Simulation summary

1. Mn2Ga2Se5, 2D sheet, untwisted bilayer, Se over a subsurface Se site of the other layer: DFT-r2SCAN WF 4.06 eV
2. HfBiTe, sheet, two layers, parallel, Te over Te: DFT (LDA) (remark: doubtful) WF 4.88 eV
3. TaSe2, sheet, two layers, turned 180°, Se over Se: HSEsol WF 4.82 eV
4. iron dichloride (FeCl2), 2D sheet, 2L, parallel orientation, Cl eclipsing Cl: rev-vdW-DF2 WF 5.69 eV
5. Mn2SSe2, 2D sheet, bilayer, parallel stacking, Se over S: DFT-HSE06 WF 5.86 eV
6. Ni3GaTe2, 2D sheet, double layer, interlayer rotation 180°, Te–Te eclipsed across the interface: rMS-RPBEl WF 4.17 eV
7. ErHCl, 2D sheet: rVV10 WF 4.52 eV
8. CoSe, sheet, two layers, parallel, Se over a hollow: DFT-HSE06 WF 4.53 eV
9. neptunyl difluoride (NpO2F2), 2D sheet, 2L, parallel orientation, O eclipsing O: rev-vdW-DF2 (remark: doubtful) WF 7.30 eV
10. GeSb2Se4, 2D sheet, bilayer, one layer rotated by 180°, Se directly above Ge: rev-vdW-DF2 (remark: doubtful: the k-mesh, or the interpolation on it, may be too coarse) WF 5.77 eV
11. SnZnS2, 2D sheet, 2L, parallel orientation, S eclipsing S: rVV10 (remark: doubtful) WF 3.40 eV
12. tantalum disulphide (TaS2), 2D sheet, 2L, parallel orientation, S eclipsing S: DFT-r2SCAN WF 6.09 eV
13. zinc tin trioxide (ZnSnO3), 2D sheet, 2L, parallel orientation, O eclipsing O: r²SCAN+rVV10 (remark: doubtful) WF 5.49 eV
14. Ni2AsSe2, 2D sheet, 2L, parallel orientation, Se eclipsing Se: r²SCAN+D3(BJ) WF 5.36 eV
15. MnSeTe, 2D sheet, 2L, parallel orientation, Se eclipsing Se: DFT (LDA) (remark: doubtful) WF 4.86 eV
16. NiTe, sheet: r²SCAN+D3(BJ) (remark: doubtful) WF 4.74 eV
17. SnGeTe2, sheet, two layers, parallel, Sn over a deeper Te: r²SCAN+rVV10 (remark: doubtful) WF 4.97 eV
18. Ti2PSe2, 2D sheet: DFT (LDA) (remark: doubtful) WF 5.56 eV
19. InSb2Te4, sheet, two layers, parallel, Te over Sb: DFT (LDA) WF 4.61 eV